Computed values

the F-43m SiGe host with boron incorporated at 3.12% of the silicon lattice positions (7.3×10²⁰ cm⁻³) (long-range-ordered alloy, regularly spaced neutral dopants, constrained to the pristine r2SCAN cell, no SO coupling) was studied in LAK on r2SCAN geometries (remark: not checked against measurements), where its Fermi velocity relative to that of the undoped band, corrected for supercell zone folding equals 1, its spectral weight of the unfolded band at the Fermi surface equals 99 %, its projection of the band onto B atoms at the Fermi surface equals 1.8 % and its fraction of the band on the replaced host atom prior to doping, at the Fermi surface equals 1.3 %.